First-principles data

* the aqueous cleavage of the Si-Si bond of Si(OH)3-Si(SiH3)3 (a cluster model of silicon) by F⁻, 3 further explicit waters, etchant at 1 mol/L, associative path: PBE0-D3(BJ)/SMD//B3LYP-D4 (remark: this method missed its lab check; the change with temperature is unreliable) log10 of the Eyring rate per bond in s⁻¹ (80 °C, 1 mol/L of etchant) 4.0
* non-crystalline Ga-Zn oxide of metal composition Ga:Zn = 1:1, O atom (bonded to 3 Ga at 1.84 to 1.98 Å), defect-free, quenched sample 4: HSE06 on r2SCAN geometries (remark: such values missed their lab check; a learned potential made the glass) quadrupole coupling C_Q of ¹⁷O 5.29 MHz
* gallium nitride, complex of scandium substituting for gallium and beryllium substituting for gallium (Sc_Ga–Be_Ga), net spin 1 μB at charge 0 and 0 μB at charge -1: DD-r2SCAN + one-dimensional multiphonon theory with HSE06 coupling (remark: from an extrapolated curve; near or past the s-wave limit, so it only shows fast capture; such values missed their lab check badly, and real capture can be far faster) direct multiphonon capture cross-section at 300 K (hole capture at charge -1) 3.5e-13 cm²
* non-crystalline In-Ga oxide of metal composition In:Ga = 1:5, O atom (bonded to 3 Ga; 3.07 Å from the defect) at an O vacancy holding one H (charge -1; as H on metal; the missing O was bonded to 3 Ga; nearest metals Ga at 1.6 Å, Ga at 1.8 Å, Ga at 2.5 Å, Ga at 3.4 Å and Ga at 3.6 Å): LAK on r2SCAN geometries (remark: such values missed their lab check; a learned potential made the glass; metals trap two of the electrons, and in HSE06 such forms are almost never as stable as charge +1) quadrupole coupling C_Q of ¹⁷O 4.54 MHz
* bare Mo(110), band of the C-H stretch of CH2 bonded to two Mo and O (the higher in wavenumber of 2 such; one mode per cell) at the reacting site after the step OMe* → H2C=O* + H* (earlier: OMe is adsorbed alone), 1.1 nm² cell: r2SCAN+rVV10 (remark: such values missed their lab check in r2SCAN+rVV10; the product may have lower forms) harmonic wavenumber 3018 cm-1, anharmonic wavenumber (Morse estimate) 2882 cm-1, harmonic wavenumber with D in place of H 2218 cm-1
* hydroxylated α-cristobalite SiO2(101) (single silanols, 4.9 OH/nm²), band of the Si-O stretch of OH bonded to Hf and Si (one mode per cell) at the reacting site before the step O-Hf(OMe)3* + H2O → O-Hf(OH)(OMe)2* + MeOH (earlier: Hf(OMe)4 monomer binds at O-H and loses OMe as MeOH), 1.6 nm² cell: GGA-PBEsol (remark: not checked against measurements) infrared intensity (per cell, field normal to the surface) 67 km/mol
* bare Ge(001) slab with the (2×1) reconstruction, band of the Ge-H stretch of GeH bonded to three Ge (one mode per cell) at the reacting site after the step GeH4(g) → GeH3* + H* (at the two atoms of one dimer (bare Ge and bare Ge)), 2.6 nm² cell: r2SCAN+rVV10 (remark: not checked against measurements; the product may have lower forms) infrared intensity (per cell, field normal to the surface) 19 km/mol
* the gas-phase abstraction Si(CH3)3(N(CH3)2) + O → Si(CH2)(CH3)2(N(CH3)2) + OH: transition-state theory with Eckart tunneling on PBE0-D3(BJ)//ωB97X-D3(BJ) log10 of the rate constant in cm³ molecule⁻¹ s⁻¹ (100 °C, high-pressure limit) -11.7, log10 of the rate constant in cm³ molecule⁻¹ s⁻¹ (200 °C, high-pressure limit) -11.8, log10 of the rate constant in cm³ molecule⁻¹ s⁻¹ (300 °C, high-pressure limit) -11.9, log10 of the rate constant in cm³ molecule⁻¹ s⁻¹ (400 °C, high-pressure limit) -11.9
* bare InP(110) surface, C atom (bonded to 3 H and Si; one of 6 alike) of intact adsorbed SiMe3(NHSiMe3), coverage 0.68 per nm²: HSE06 ΔSCF on r2SCAN+rVV10 geometries (remark: its lab check passed, but had no case like this) core-level C 1s binding energy (from the vacuum level of the adsorbate-free surface, calibrated to one measured line) 289.62 eV
* reaction Sc(MeCp)2* → Sc(cyclo[C(CH2)CHCHCHCH])(MeCp)* + H* on Sc/Si-terminated ScSi(010) (axes c < a < b): RPBE//rev-vdW-DF2 (remark: this method puts whole depositions too far uphill) reaction energy (each species adsorbed separately) 0.23 eV
* amorphous oxide with a metal composition of In:Ga:Zn = 1:2:1, Ga atom (neighbours O at 1.84, 1.89, 1.94, 2.04 and 2.04 Å; nearest metal Zn at 2.83 Å; 4.02 Å from the defect) at an O vacancy with one H 2.0 Å away (charge 0; as H on metal; the missing O was bonded to 2 Ga and 1 Zn; the metals nearest to the vacant site are Ga at 1.6 Å, Zn at 2.1 Å, Ga at 2.3 Å, Ga at 3.1 Å and Zn at 3.1 Å): LAK on r2SCAN geometries (remark: not checked against measurements; a learned potential made the glass; the isotropic part lacks core polarization; this form is never the stable one in HSE06) isotropic ⁶⁹Ga hyperfine coupling 23.5 MHz, principal ⁶⁹Ga hyperfine value (smallest in size) 21.0 MHz, principal ⁶⁹Ga hyperfine value (middle in size) 21.6 MHz, principal ⁶⁹Ga hyperfine value (largest in size) 27.8 MHz
* gas-phase dissociation La(NMe2)3 → La(NMe2)2 + NMe2: B2GP-PLYP-D3(BJ)//ωB97X-D3(BJ) (remark: not checked against measurements) bond dissociation energy at 0 K 3.42 eV
* the reaction NiCl2* + H* → NiCl* + HCl* on Ni/Si-terminated NiSi(111) precovered with 2.6 H per nm², 1.16 nm² cell: RPBE//rev-vdW-DF2 (remark: the layer rearranges into a higher form than its reference, and a lower one may exist; it may split as it lands; the barrier may be too low, as DFT didn't follow the whole path) activation barrier from the separately adsorbed reactants 1.09 eV
* interstitial O near the interface of SiO2 with the polar 4H-SiC faces, (0001) and (000-1), 4.6 Å into the 4H-SiC from interface 1, the Si face, (0001), of 4H-SiC against SiO2, bonded to 1 C + 1 Si at charge 0, bonded to 3 Si at charge -2: HSE (remark: one site in one model; this method missed its lab check) transition level above valence band of 4H-SiC (0/-2) 2.92 eV, transition level below conduction band of 4H-SiC (0/-2) 0.22 eV, transition level above valence band of amorphous SiO2 (0/-2) 5.03 eV, transition level below conduction band of amorphous SiO2 (0/-2) 2.45 eV
* gas-phase ligand exchange Ru(acac)3 + BH3 → RuH(acac)2 + BH2OC(CH3)(CHC(CH3)(O)), acac: acetylacetonate: ωB97M-V//ωB97X-D3(BJ) (remark: not checked against measurements) transition-state enthalpy at 298 K (relative to the separated reactants, doublet path, step 1 of 2) -22.4 kJ/mol
* bare anatase TiO2(101), surface Ti atom (bonded to 5 O, and to Cl of the adsorbate; 0.8 Å below the adsorbate-free surface's top heavy atom; one of 3 alike) beside intact adsorbed TiCl4, coverage 0.86 per nm²: HSE06 ΔSCF on r2SCAN+rVV10 geometries (remark: its lab check passed, but had no case like this; less sure, as electrons probably drifted into a level that the hole pulls down; less sure for a transition metal in a compound) core-level Ti 2p3/2 binding-energy shift (relative to the substrate's own line) -0.05 eV